According to r²SCAN, BeZr2B3 (P-6m2) has an incompressibility of 209 GPa.
According to r²SCAN, IrRh2 (P6_3/mmc) has an incompressibility of 313 GPa.
According to r²SCAN, O3-TiNaO2 has an incompressibility of 133 GPa.
According to r²SCAN, Mn2Fe3Rh3 (P-4m2) has an incompressibility of 167 GPa.
According to r2SCAN+rVV10, As2O2S (P1) has an incompressibility of 11 GPa.
At the r2SCAN+rVV10 level, Au2BaS2 (I4_1/amd) shows an incompressibility of 42 GPa.
According to r2SCAN+rVV10, SnZrGe2Se6 (P312) has an incompressibility of 28 GPa.
According to r2SCAN+D4, HfTe (P4/nmm) has an incompressibility of 49 GPa.